DFT results

At the SG4 level, AgGa₃ (P4/mmm) (remark: doubtful) shows a mean Fermi velocity ⟨v_F⟩ of 10.22 10⁵ m/s.
According to PBEsol, BaSrZn4 (P6/mmm) (remark: without LO-TO splitting) has a top zone-centre optical mode of 154 1/cm.
At the optPBE-vdW level, dihafnium sulfide (Hf₂S) (P6₃/mmc) (remark: without LO-TO splitting) shows a top zone-centre optical mode of 306 1/cm.
According to HSE06, AgY₂Sc (P4/mmm) has an incompressibility of 51 GPa.
According to r2SCAN, HfSnO₄ (Cmmm) (at 7.5 GPa) has a unit-cell parameter a of 6.682 Å, a cell parameter along the b axis of 6.735 Å, a c-axis lattice parameter of 3.176 Å, a mass density of 8.392 g cm⁻³, a mean nearest-neighbour (NN) spacing of 2.045 Å and a min. O–1NN distance of 2.035 Å.
According to vdW-DF-cx, Cs2KNaOI2 (Immm) (-1.2% biaxial strain in the (001) plane) has a computed band gap E_g of 1.68 eV.
At the LDA level, Lu₂ScSn₃O₆ (C2/m) (remark: doubtful: it includes the strain energy of another functional's geometry) shows an E_f of -2.76 eV atom⁻¹.
According to vdW-DF2, HgInCl (F4̄3m) has a computed smallest direct gap of 2.541 eV.
According to OFR2, Pb₅C₄Ge (I4̄m2) ((001) biaxial strain, ε_∥ = +1%, ε_⊥ = 0) has a mean density of states in a window of roughly ±0.2 eV centred on E_F of 0.140 states/eV per atom.
According to r2SCAN, B2NP (P-4m2) (-1% biaxial strain in the (001) plane) has a unit-cell parameter a of 2.873 Å, a c-axis lattice parameter of 4.154 Å, a mass density of 3.226 g cm⁻³, a mean nearest-neighbour (NN) spacing of 1.727 Å, a min. N–1NN distance of 1.676 Å and a d_max from N to its first coordination shell of 1.676 Å.
According to HSE06, InGa₃NSb₃ (Cm) has a computed band gap E_g of 0.00 eV.
According to HSE06+D3, C2BiO3 (C2/m) has a mean atomic volume of 14.3 Å³ per atom.